a near-interfacial (V_O + N) defect in the a-Al2O3/bixbyite In2O3(001) heterostructure (2.4 Å from interface 1, on the bixbyite In2O3 side) was studied in HISS (remark: one site in one model; a metastable level in HSE06; the defect moves or rebonds away from this site; includes a wider rearrangement of the stack; the same calculation in HSE06 missed its lab check), where its transition level above valence band of bixbyite In2O3 (+3/+2) equals 2.78 eV.